DFT results

According to r²SCAN+rVV10 with HSE06 band edges, Fm-3m SrCl₂(111) on a R-3m CsICl₂(01-12) substrate, coincidence cell 2 has a valence band step from CsICl₂ to SrCl₂ of -1.06 eV and a conduction band step from CsICl₂ to SrCl₂ of 2.38 eV.
According to r²SCAN+rVV10 with HSE06 band edges, P63/mmc Ru(10-11) on P63mc AlN(11-20) (remark: this method failed a lab check: a barrier's change between two metals on one substrate) has an n-type SBH of 2.96 eV and a p-type SBH of 2.68 eV.
At the r2SCAN level, olivine-type Mg₂GeS₄ shows a compression modulus of 58 GPa.
At the HSE06 + spin-orbit coupling level, the Si/Si₀.₆₈₇₅Ge₀.₃₁₂₅ heterojunction on a (001) Si₀.₇₅Ge₀.₂₅ substrate shows a conduction band step from Si to Si₀.₆₈₇₅Ge₀.₃₁₂₅ of 0.252 eV, a valence band step from Si₀.₆₈₇₅Ge₀.₃₁₂₅ to Si of -0.204 eV, a theoretical energy gap of Si of 0.961 eV and a theoretical energy gap of Si₀.₆₈₇₅Ge₀.₃₁₂₅ of 1.01 eV.
According to r2SCAN, hexagonal TiVWB₆ (P-6m2, No. 187) has a magnetic moment per atom of 0.00 μB per atom.
According to r2SCAN, MnFe4CoRh2 (P4mm) has a formation energy from the elements of -0.21 eV per atom.
According to r²SCAN+rVV10, Fm-3m SrO(100) deposited on I23 Bi₁₂SiO₂₀(100) has a work per unit area to separate the interface into two free surfaces of 0.831 J m⁻², a shortest film–substrate distance of 2.20 Å and a potential step due to the interface dipole of -1.50 eV.
At the r2SCAN level, orthorhombic Mg₂Zn₃Si₂O₈(O₂) (C222₁, No. 20) shows a formation energy from the elements of -2.25 eV per atom.